DFT results

Within revTPSS, Hf5TaSiC3 (space group P3m1) is found to have a volume of 16 A^3/atom. Within PBEsol, KTlRuF6 (space group F-43m) is found to have a formation energy of -2.1 eV per atom. α-B (space group R-3m) (+2.4% (11-20) biaxial strain) was studied in HSE06, where its theoretical E_g^dir equals 2.511 eV, its directionally averaged hole effective mass (harmonic mean) equals 0.282 m_e, its strain energy equals 14.20 meV atom⁻¹ and its average of the two in-plane principal stresses (tension taken as positive) equals 12.94 GPa. Experimentally, B (amorphous) has a smallest direct gap of 2.08 eV (298 K, onset of direct absorption, tentative assignment, 0.37 um film, optical absorption). Experimentally, unstrained B (β-rhombohedral, R-3m) has a hole mass of 1.8 m_e. Within MACE-MPA-0 (machine-learned potential), Ta4NbC4 (space group I4/m) is found to have a Voigt–Reuss–Hill shear modulus of 163.4 GPa, a Hill-averaged Young's modulus of 414.2 GPa, a stiffness matrix element C11 of 502.0 GPa, a stiffness matrix element C12 of 173.1 GPa, a stiffness matrix element C13 of 172.6 GPa and a stiffness matrix element C33 of 641.9 GPa.